Computed values

- Mn2ZrF8·6H2O (C2/c, no. 15): r2SCAN+U+rVV10 barrier to sliding 35.94 meV/Å², barrier to sliding, at the harder gap if there are two 35.94 meV/Å²
- AlPoI (Pmn21), (010) surface: r2SCAN+rVV10 surface energy 0.1 J/m2
- TaPd24Cu2Zn10Al11 (P-3m1): r2SCAN adsorption energy of H by r2SCAN -0.45 eV, adsorption energy of N by r2SCAN -0.92 eV, adsorption energy of H less that of N by r2SCAN 0.46 eV
- Zn2AuAlSe4 (I-42m): r2SCAN formation energy -0.7 eV/atom